DFT results

r2SCAN molecular dynamics gives the recoil ejection of Cl from the surface of initially bare TiN(100), then modified (N replaced by 3 Cl: 2.8 per nm²) (kick along the outward normal to the Cl atom, which has 2 Cl-Ti bonds to the surface and is outermost, 0.71 nm² cell at 0 K, one trajectory after a recoil of 6.832 eV) (remark: the fragment may still share charge with the slab where its flight was stopped) a restoring force on the chlorine atom at t = 8.76 fs of 1.31 eV/Å, a restoring force on the chlorine atom at t = 18.16 fs of 1.61 eV/Å, a restoring force on the chlorine atom at t = 26.5 fs of 1.67 eV/Å, a restoring force on the chlorine atom at t = 37.27 fs of 1.63 eV/Å, a restoring force on the chlorine atom at t = 48.99 fs of 1.55 eV/Å and a restoring force on the chlorine atom at t = 61.76 fs of 1.27 eV/Å.
r2SCAN molecular dynamics predicts that the recoil ejection of Cl from the surface of H-terminated Si(111) (one H per surface Si) after addition of 0.9 HCl per nm² (kick along the outward normal to the Cl atom, which has 1 Cl-Si bond to the surface and lies 0.15 Å below the highest atom, 1.15 nm² cell at 0 K, one trajectory after a recoil of 4.902 eV) has a restoring force on the chlorine atom at t = 10.28 fs of 2.59 eV/Å, a restoring force on the chlorine atom at t = 22.81 fs of 2.23 eV/Å, a restoring force on the chlorine atom at t = 38.21 fs of 1.69 eV/Å, a restoring force on the chlorine atom at t = 55.81 fs of 0.94 eV/Å and a restoring force on the chlorine atom at t = 80.01 fs of 0.35 eV/Å.
r2SCAN molecular dynamics gives the recoil ejection of Cl from the surface of clean Mo(110) surface after addition of 3.6 Cl/nm² (kick along the outward normal to the Cl atom, which has 3 Cl-Mo bonds to the surface and is outermost, 0.84 nm² cell at 0 K, one trajectory after a recoil of 4.735 eV) a restoring force on the chlorine atom at t = 10.29 fs of 1.93 eV/Å, a restoring force on the chlorine atom at t = 22.45 fs of 1.94 eV/Å, a restoring force on the chlorine atom at t = 36.83 fs of 1.50 eV/Å, a restoring force on the chlorine atom at t = 51.08 fs of 1.10 eV/Å, a restoring force on the chlorine atom at t = 71.48 fs of 0.61 eV/Å and a restoring force on the chlorine atom at t = 95.55 fs of 0.39 eV/Å.
r2SCAN molecular dynamics predicts that the recoil ejection of Cl from the surface of Si0.5Ge0.5(100)-(2×1), with one Cl on each dimer atom (kick along the outward normal to the Cl atom, which has 1 Cl-Ge bond to the surface and is outermost, 1.22 nm² cell at 0 K, one trajectory after a recoil of 4.012 eV) has a restoring force on the chlorine atom at t = 13.2 fs of 2.34 eV/Å, a restoring force on the chlorine atom at t = 25.19 fs of 1.98 eV/Å, a restoring force on the chlorine atom at t = 43.29 fs of 1.43 eV/Å, a restoring force on the chlorine atom at t = 66.33 fs of 0.66 eV/Å and a restoring force on the chlorine atom at t = 94.15 fs of 0.29 eV/Å.
r2SCAN molecular dynamics gives the recoil ejection of Cl from the surface of initially bare Cu(110), then modified (added Cl: 8.4 per nm²) (kick along the outward normal to the Cl atom, which has 2 Cl-Cu bonds to the surface and is outermost, 0.72 nm² cell at 0 K, one trajectory after a recoil of 4.011 eV) a restoring force on the chlorine atom at t = 13.13 fs of 2.22 eV/Å, a restoring force on the chlorine atom at t = 24.88 fs of 1.93 eV/Å, a restoring force on the chlorine atom at t = 42.28 fs of 1.28 eV/Å and a restoring force on the chlorine atom at t = 64.49 fs of 0.74 eV/Å.
r2SCAN molecular dynamics predicts that the recoil ejection of Cl from the surface of clean W(110) surface after addition of 1.2 Cl/nm² (kick along the outward normal to the Cl atom, which has 3 Cl-W bonds to the surface and is outermost, 0.85 nm² cell at 0 K, one trajectory after a recoil of 4.43 eV) has a restoring force on the chlorine atom at t = 10.55 fs of 1.98 eV/Å, a restoring force on the chlorine atom at t = 23.26 fs of 1.93 eV/Å, a restoring force on the chlorine atom at t = 38.57 fs of 1.48 eV/Å, a restoring force on the chlorine atom at t = 54.12 fs of 1.06 eV/Å, a restoring force on the chlorine atom at t = 77.09 fs of 0.60 eV/Å and a restoring force on the chlorine atom at t = 103.72 fs of 0.25 eV/Å.